We ran RPBE ΔSCF on r2SCAN+rVV10 geometries on a surface Si atom (bonded to 4 Ni and Si, and to O of the adsorbate; level with the adsorbate-free surface's top heavy atom) beside intact adsorbed MoOCl4 on bare NiSi(010), in the setting Pnma, whose b is the shortest axis (coverage 0.89 per nm²) (remark: its lab check passed, but had no case like this; the thin slab distorts; the surface is metastable, as it has a lower form; at best metastable, as a reacted form is lower) and found that its core-level Si 2p3/2 binding energy (from the Fermi level, calibrated to one measured line) is 99.85 eV and its core-level Si 2p3/2 binding-energy shift (relative to the substrate's own line) is 0.17 eV.
We ran scalar-relativistic r2SCAN on a pair of neutral Ge and Sb atoms in vacuum (lowest state identified, atoms colliding head-on, vs. initial relative kinetic energy) (remark: not checked against measurements) and found that its distance of closest approach (at 1000 eV) is 0.652 Å and its distance of closest approach (at 3000 eV) is 0.4644 Å.
We ran PBEsol ΔSCF on HSE06 geometries on a Si atom (bonded to 3 O at 1.60 to 1.66 Å and 1 Ga at 2.62 Å; 1.5 Å from the defect's centre; 1.8 Å into the amorphous SiO2 from the interface at the Ga face (0001) of GaN) at an O vacancy (charge 0; 1.2 Å into the amorphous SiO2 from the interface at the Ga face (0001) of GaN) in a stack of SiO2 on the polar faces of GaN (remark: atoms' shifts narrowly missed their lab check; one small model of the interface; the frozen core made Si's shifts 12% too large in test molecules) and found that its core-level Si 2p binding-energy shift (relative to the same atom without the defect) is -0.32 eV, its initial-state part of the Si 2p shift (relative to the same atom without the defect) is 0.48 eV and its final-state (screening) part of the Si 2p shift (relative to the same atom without the defect) is -0.80 eV.
When Pca2₁ HfO2 with 3.12% Sc on cation sites and 1.56% H on anion sites (zero pressure, one Hf31ScO63H SQS) is calculated with DFT (PBEsol) (remark: not checked against measurements), the lattice constant a is 5.223 Å, the lattice constant b is 5.016 Å and the lattice constant c is 5.043 Å.
When one Al adatom at the A step of Ru(0001), the step with a square microfacet is calculated with r2SCAN+rVV10 (remark: this method missed its lab check on barriers; the slab's magnetism may be an artefact), the hopping barrier on the upper terrace is 0.208 eV, the hopping barrier along the step's foot is 0.681 eV, the barrier for descending the step by a hop, from its upper edge is 0.357 eV, the Ehrlich-Schwoebel barrier by a hop (descent saddle less terrace saddle) is 0.421 eV, the barrier for descending the step by exchange, from its upper edge is 0.515 eV and the Ehrlich-Schwoebel barrier by exchange (descent saddle less terrace saddle) is 0.579 eV.
We ran DFT (r2SCAN) on an O atom (bonded to 3 Ga; 2.73 Å from the defect) at interstitial H (charge -1; as H on metal; nearest metals Ga at 1.6 Å, Ga at 1.7 Å, Ga at 2.9 Å, Ga at 3.1 Å and Ga at 3.2 Å) in amorphous oxide with a metal composition of In:Ga:Zn = 1:4:1 (remark: not checked against measurements; a learned potential made the glass; usually not the lowest form at this charge; without the cell's charged background, about 0.2 eV higher per unit of positive charge; with the core hole its sign may differ) and found that its initial-state O 1s binding-energy shift (relative to its element's mean in the defect-free film) is -0.47 eV and its initial-state O 1s binding-energy shift (relative to the same atom without the defect) is -0.05 eV.
We ran B3LYP-D4/C-PCM with no outer waters on Mg(C2H4O7P2)(H2O)4²⁻ (aq) (octahedral, singlet, ligand bound by 2 phosphoryl O, protonated at alcohol O; ligand, in any protonation state: 1-hydroxyethane-1,1-diphosphonate) and found that its O-H bond length of the most positive H is 0.970 Å, its zero-point energy is 481.8 kJ/mol and its coordination number of Mg is 6.
When CH3C(O)CHC(CH)O adsorbed on Si-terminated CoSi2(111) is calculated with rev-vdW-DF2 (remark: this method missed its lab check), the formation energy (against CH4(g), H2O(g) and H2(g)) is 4.66 eV.
When Pca2₁ ZrO2 with 6.25% Al on cation sites and 3.12% F on anion sites (zero pressure, one Zr30Al2O62F2 SQS) is calculated with r2SCAN+rVV10, the volume per cation site is 33.74 Å³ and the mean polar displacement of the anions from their fluorite sites is 0.248 Å.
When dicarbonyl(cyclopentadienyl)(ethyl)ruthenium adsorbed on β-Si3N4(0001) surface terminated with 6.0 OH nm⁻² and 6.0 NH nm⁻² (cell footprint 1.50 nm²) is calculated with transition-state theory on rev-vdW-DF2//r2SCAN+rVV10 (remark: not checked against measurements; the slab has a lower form), the log10 of the rate constant of molecular desorption in s⁻¹ (150 °C) is 12.0.
We ran binary-encounter-Bethe (BEB) theory on Hartree-Fock orbitals with an ωB97M-V threshold on gaseous GaF3(C2H4) (name: (ethylene)trifluorogallium) (remark: not checked against measurements) and found that its total electron-impact ionization cross section at 15 eV is 0.199 Å², its total electron-impact ionization cross section at 20 eV is 1.39 Å², its total electron-impact ionization cross section at 30 eV is 4.42 Å², its total electron-impact ionization cross section at 50 eV is 7.71 Å², its total electron-impact ionization cross section at 70 eV is 9.02 Å² and its total electron-impact ionization cross section at 100 eV is 9.55 Å².
When an O atom (bonded to 2 In and 2 Zn; 3.84 Å from the defect) at interstitial H (charge -1; as a hydroxyl; nearest metals Zn at 2.3 Å, Ga at 2.5 Å, Zn at 2.6 Å, In at 2.8 Å and Zn at 2.9 Å) in amorphous oxide with a metal composition of In:Ga:Zn = 4:2:3 is calculated with DFT (r2SCAN) (remark: not checked against measurements; a learned potential made the glass; it may ionize in a larger cell; metals trap two of the electrons, and in HSE06 such forms are almost never as stable as charge +1; includes a lasting rearrangement of the glass; without the cell's charged background, about 0.2 eV higher per unit of positive charge; with the core hole its sign may differ), the initial-state O 1s binding-energy shift (relative to its element's mean in the defect-free film) is 0.26 eV and the initial-state O 1s binding-energy shift (relative to the same atom without the defect) is 0.00 eV.
We ran r2SCAN+rVV10 on initially clean monoclinic HfO2(-111) with 6.9 O per nm² each replaced by 2 Br (simulation cell with a 1.31 nm² cross-section parallel to the surface) (remark: a rebuilt layer, which a real surface needn't reach) and found that its number of broken back bonds in the cell is 4.
We ran r2SCAN+rVV10 on a shorted capacitor of tetragonal (P4mm) KNbO3 (001) between Ag(001) electrodes (16 cation planes thick, ending in NbO2 below and KO above, fcc Ag strained to fit the film, abrupt single-domain model, polarized toward the top interface, reached by spontaneous reversal from the opposite polarity) (remark: not checked against measurements; sensitive to the k-mesh; carriers spilled into the film in r2SCAN+rVV10, so barriers and fields reflect a pinned band edge, not the interface) and found that its electric displacement field in the film's middle is 47.0 μC/cm².
We ran LAK ΔSCF on r2SCAN geometries on the O atom (of those within 4 Å) whose 1s level changes most at an O vacancy holding one H (charge +1) in non-crystalline Ga-Zn oxide of metal composition Ga:Zn = 1:1 (remark: not checked against measurements; a learned potential made the glass; without the cell's charged background, about 0.2 eV higher per unit of positive charge; some sites include a lasting rearrangement of the glass) and found that its core-level O 1s binding-energy shift (relative to its element's mean in the defect-free film, mean over 6 sites) is 0.34 eV, its core-level O 1s binding-energy shift (relative to its element's mean in the defect-free film, lowest of 6 sites) is 0.08 eV and its core-level O 1s binding-energy shift (relative to its element's mean in the defect-free film, highest of 6 sites) is 0.80 eV.
We ran r2SCAN-D4//ωB97X-D3(BJ) on the gas-phase dissociation WOF4(OMe2) → WOF3(OMe2) + F (remark: not checked against measurements) and found that its bond dissociation energy at 0 K is 5.44 eV.